non-crystalline As-Se-P-Sb (38 at.% Se, 7 at.% P and 5 at.% Sb, balance As) by r2SCAN (remark: a learned potential made the glass) => static relative permittivity 15.2
non-crystalline Se-Sb (13 at.% Sb, balance Se) by r2SCAN (remark: a learned potential made the glass) => static relative permittivity 13.0
amorphous Ga60Ge20Sn20 oxide by r2SCAN (remark: a learned potential made the glass) => static relative permittivity 11.2
non-crystalline aluminum silicon oxide (Al0.63Si0.37O1.685) by r2SCAN (remark: a learned potential made the glass) => static relative permittivity 6.73
amorphous Hf68Ti32 oxide by r2SCAN (remark: a learned potential made the glass) => static relative permittivity 21.0
non-crystalline hafnium lanthanum titanium oxide (Hf0.65La0.19Ti0.16O1.905) by r2SCAN (remark: a learned potential made the glass) => static relative permittivity 22.0
amorphous Al68B11Ge11Y10 oxide by r2SCAN (remark: a learned potential made the glass) => static relative permittivity 9.42
non-crystalline Se-Si-Te-Sb (19 at.% Si, 15 at.% Te and 12 at.% Sb, balance Se) by r2SCAN (remark: a learned potential made the glass) => static relative permittivity 9.00
non-crystalline silicon zinc boron oxide (Si0.54Zn0.34B0.12O1.6) by r2SCAN (remark: a learned potential made the glass) => static relative permittivity 6.03
non-crystalline SiC0.442N0.481 (2.590 g/cc) by r2SCAN (remark: a learned potential made the glass) => static relative permittivity 11.7
amorphous Si63Sr21Y9Zr7 oxynitride with 17% N by r2SCAN (remark: a learned potential made the glass) => static relative permittivity 9.35
non-crystalline Te-Se-Si (33 at.% Se and 14 at.% Si, balance Te) by r2SCAN (remark: a learned potential made the glass) => static relative permittivity 15.5